First-principles data

Compound & System & Theory & Remark & Result \\
\hline
Ge(100)-(2×1):H with one H bonded to each Ge of every dimer & band of the Ge-H stretch of GeH bonded to three Ge (5 modes per cell) at the reacting site before the step Ge-H* + Hf(NEtMe)4 → Ge-Hf(NEtMe)3* + HNEtMe, slab model with a cell area of 1.3 nm² & r2SCAN+rVV10 & - & lower end of the band's harmonic frequency range 2053 cm-1; ν̃_harm of the band's highest-wavenumber component 2065 cm-1; harmonic wavenumber ν̃ probed by a surface-normal electric field 2065 cm-1; IR frequency in the harmonic approximation, with the E-field along the surface 2055 cm-1 \\
gaseous As(NH2) & name: amidoarsenic & ωB97M-V//ωB97X-D3(BJ) & a ground state's spin is unsure & As 4p weight in the hole orbital created by vertical ionization 76 %; N 2p weight in the hole orbital created by vertical ionization 22 %; rms radius of the hole orbital for vertical ionization 1.6 Å \\
5-atom Au cluster on TiN(111) capped by 1 ML O occupying the N sites of the following layer & lowest-lying isomer found, unreacted with the support & RPBE & the same calculation in r2SCAN+rVV10 missed its lab check; a larger cell may hold a lower, longer shape; an idealized termination & energy per atom relative to the bulk metal 0.87 eV; energy released per atom on forming the adsorbed cluster from free gas-phase atoms (positive if exothermic) 1.59 eV \\
WCp2H2 adsorbed on bare Cu(111) & molecular adsorbate, areal density 1.14 nm⁻² & rev-vdW-DF2 & the same calculation in r2SCAN+rVV10 missed its lab check & adsorption energy E_ads (negative = exothermic) -1.08 eV \\